Simulation summary

Within transition-state theory on optB88-vdW//r²SCAN+rVV10, the reaction [C6H5N]H* + MoCl5 → [C6H5N]MoCl4* + HCl at a full inhibitor layer of aniline (bound by aniline + OH* → C6H6N* + H2O; 4.9 per nm²) on hydroxylated wz-ZnO(0001) slab with a bridging OH surface density of 5.6 nm⁻² (1.44 nm² slab cell, gas phase at 10 Pa) (remark: not checked against measurements; from a constrained structure, not a true saddle; the adsorbed precursor is ionized, so this holds only at about one per cell; the polar slab has an unscreened field; with estimated vibrations) is found to have a Arrhenius activation energy of the reaction from the adsorbed state (400 °C) of 4.51 eV and a log10 of the rate constant of the reaction from the adsorbed state in s⁻¹ (400 °C) of -21.7. Within transition-state theory on r²SCAN+rVV10, the reaction O-H* + HfCl4 → O-HfCl3* + HCl at a full inhibitor layer of phenol (bound by phenol + OH* → C6H5O* + H2O; 4.1 per nm²), less one molecule per cell, on OH-terminated amorphous SiO₂ (4.1 OH nm⁻²) (1.45 nm² slab cell, gas phase at 10 Pa) (remark: not checked against measurements; one patch of a glass that a learned potential made; the slab has a lower form; with estimated vibrations) is found to have a Arrhenius activation energy of the reaction from the adsorbed state (250 °C) of 1.15 eV, a log10 of the prefactor of the reaction from the adsorbed state in s⁻¹ (250 °C) of 11.4, a log10 of the rate constant of the reaction from the adsorbed state in s⁻¹ (250 °C) of 0.3, a log10 of the reverse rate constant in s⁻¹ (250 °C) of 7.6 and a log10 of the reaction probability per collision (250 °C) of -11.2. The reaction N-H* + Ir(MeCp)(chd) → N-Ir(chd)* + MeCpH (Ir(MeCp)(chd) = (1,3-cyclohexadiene)(methylcyclopentadienyl)iridium) on amorphous Si₃N₄ film surface with NH₂ and NH site densities of 4.3 and 4.3 nm⁻², respectively (1.16 nm² slab cell, gas phase at 10 Pa) was studied in transition-state theory on HSE06-D3(BJ)//r²SCAN+rVV10 (remark: r2SCAN+rVV10 missed its lab check on sticking probabilities; a higher saddle may lie on the way; its edge-sharing tetrahedra may be unusually reactive; one patch of a glass that a learned potential made; the slab has a lower form), where its Arrhenius activation energy of the reaction from the adsorbed state (250 °C) equals 1.86 eV, its log10 of the rate constant of the reaction from the adsorbed state in s⁻¹ (250 °C) equals -6.0 and its log10 of the reaction probability per collision (250 °C) equals -14.9. The reaction O-H* + ZrCl4 → O-ZrCl3* + HCl at a full inhibitor layer of (dimethylamino)trimethylsilane (bound by SiMe3(NMe2) + H* → SiC3H9* + C2H7N; 2.5 per nm²) on OH-terminated amorphous HfO₂ (6.7 OH nm⁻²) (1.19 nm² slab cell, gas phase at 10 Pa) was studied in transition-state theory on rev-vdW-DF2//r²SCAN+rVV10 (remark: not checked against measurements; one patch of a glass that a learned potential made; with estimated vibrations), where its Arrhenius activation energy of the reaction from the adsorbed state (250 °C) equals 0.80 eV, its log10 of the rate constant of the reaction from the adsorbed state in s⁻¹ (250 °C) equals 5.3, its log10 of the reverse rate constant in s⁻¹ (250 °C) equals 10.3 and its log10 of the reaction probability per collision (250 °C) equals -6.2.